First-principles data

Calculations on CdBeV₄O₈ in F4̄3m with DFT-LDA yield a calculated band gap of 0.00 eV.
With PBE0@PBE, we obtain for Tl2CdSnTe4 in I-42m (+0.75% uniaxial strain along [110]) a calculated band gap of 1.58 eV.